- monoclinic Pd₃Si₄ (C2/m): r2SCAN calculated Eg 0.0 eV
- tetragonal MnFe₂MgN (P4/mmm), +1% biaxial strain in the (001) plane: sX-LDA calculated Eg 0.0 eV